DFT results

At the PET-OMat-S (machine-learned potential) level, zinc-blende SiSn (+2% [111] uniaxial strain, lateral dimensions fixed) (remark: without LO-TO splitting) shows a highest optical phonon frequency at Γ of 330 cm-1.